| compound | symmetry | theory | volume per atom [Å³/atom] |
|---|---|---|---|
| trigonal AuTeSe | P3m1 | r2SCAN+rVV10 | 23.1 |